## zinc-blende GaN, +1.2% biaxial strain in the (110) plane
GFN1-xTB (tight binding) results
strain energy: 2.294 meV atom⁻¹
⟨σ∥⟩ (tension positive): 2.318 GPa

## cubic S2Ti [Fd-3m], +4.5% shear strain between [110] and [001]
GFN1-xTB (tight binding) results
strain energy: 3.007 meV atom⁻¹
shearing stress: 1.132 GPa

## Ga2Se2Te [I41md], -4.5% biaxial strain in the (110) plane, other dimensions held
r2SCAN results
strain energy: 24.19 meV atom⁻¹
⟨σ∥⟩ (tension positive): -3.296 GPa

## Ag4Nb [I4/m], -3% biaxial strain in the (001) plane
PET-OMAD-S (machine-learned potential) results
strain energy: 13.68 meV atom⁻¹
⟨σ∥⟩ (tension positive): -4.883 GPa

## β-Ge3N4, +2.4% shear strain between [1-100] and [11-20]
MACE-MPA-0 (machine-learned potential) results
strain energy: 1.088 meV atom⁻¹
shearing stress: 1.209 GPa

## Ba2Li2S5Zr [C2/m], -1% biaxial strain in the (001) plane
WC results
strain energy: 1.582 meV atom⁻¹
⟨σ∥⟩ (tension positive): -1.093 GPa

## Co2NiRuSi8 [P4/mmm], +2% biaxial strain in the (001) plane
PET-OMat-S (machine-learned potential) results
strain energy: 6.475 meV atom⁻¹
⟨σ∥⟩ (tension positive): 3.755 GPa

## S3SeSn2 [P-1], -0.8% biaxial strain in the (100) plane
r²SCAN+D3(BJ)-ATM results
strain energy: 1.492 meV atom⁻¹
⟨σ∥⟩ (tension positive): -1.244 GPa

## AuAlS2 [P2/c], +1.5% uniaxial strain along [001]
r2SCAN results
strain energy: 1.560 meV atom⁻¹
stress along the uniaxial loading direction (positive for tension): 1.750 GPa

## Br3Pb [C2/m], +2.25% shear strain between [100] and [010]
r²SCAN+rVV10 results
strain energy: 0.655 meV atom⁻¹
shearing stress: 0.281 GPa

## InSbSn [P63mc], -1.2% uniaxial strain along [0001]
PBEsol results
strain energy: 0.410 meV atom⁻¹
stress along the uniaxial loading direction (positive for tension): -0.403 GPa

## BeLiO4V [I-4], +1.5% biaxial strain in the (100) plane
PBEsol results
strain energy: 1.834 meV atom⁻¹
⟨σ∥⟩ (tension positive): 1.755 GPa

## HfS3Se5Sn3 [P3m1], +1% uniaxial strain along [11-20]
SevenNet-0+D3(BJ) (machine-learned potential) results
strain energy: 0.567 meV atom⁻¹
stress along the uniaxial loading direction (positive for tension): 0.755 GPa

## Sr2ZnO2Br2 [C2/m], +1% biaxial strain in the (100) plane, other dimensions held
LDA results
strain energy: 1.461 meV atom⁻¹
⟨σ∥⟩ (tension positive): 1.120 GPa

## La3AuS6 [P-1], -2.4% biaxial strain in the (001) plane
PBEsol results
strain energy: 8.894 meV atom⁻¹
⟨σ∥⟩ (tension positive): -2.399 GPa

## IK2O6Y [Fm-3m], +1% biaxial strain in the (001) plane
MACE-MPA-0 (machine-learned potential) results
strain energy: 2.246 meV atom⁻¹
⟨σ∥⟩ (tension positive): 2.399 GPa